First-principles data

amorphous 5:1:3 indium-gallium-zinc oxide, O atom (bonded to 2 In and 2 Zn; 3.23 Å from the defect) at an O vacancy holding one H (charge +1; as H on metal; the missing O was bonded to 2 In and 1 Zn; nearest metals In at 2.1 Å, In at 2.1 Å, Zn at 2.2 Å, In at 3.2 Å and Zn at 3.2 Å)
functional: LAK on r2SCAN geometries
remark: such values missed their lab check; a learned potential made the glass
NQCC C_Q for ¹⁷O: 5.02 MHz

low-density a-InGaZnO4 model with ρ = 5.24 g·cm⁻³, O atom (bonded to 1 In, 1 Ga and 1 Zn at 1.82 to 2.08 Å), defect-free, quenched sample 7
functional: r2SCAN with semicore states
remark: such values missed their lab check; a learned potential made the glass
NQCC C_Q for ¹⁷O: 4.31 MHz

amorphous 2:3:1 indium-gallium-zinc oxide, O atom (bonded to 2 Ga and 1 Zn; 3.41 Å from the defect) at an O vacancy (charge +2; the missing O was bonded to 1 In, 2 Ga and 1 Zn; nearest metals Ga at 1.9 Å, Ga at 2.2 Å, Zn at 2.3 Å, In at 2.7 Å and Ga at 3.0 Å)
functional: r2SCAN
remark: such values missed their lab check; a learned potential made the glass
NQCC C_Q for ¹⁷O: 4.63 MHz
EFG asymmetry parameter η: 0.84

amorphous In-Ga-Zn oxide (In:Ga:Zn = 2:1:1), O atom (bonded to 2 In and 1 Ga; 3.48 Å from the defect) at interstitial H (charge +1; as a hydroxyl; nearest metals Zn at 2.6 Å, In at 2.6 Å, In at 2.6 Å, Zn at 3.0 Å and Ga at 3.0 Å)
functional: HSE06 on r2SCAN geometries
remark: such values missed their lab check; a learned potential made the glass
NQCC C_Q for ¹⁷O: 5.31 MHz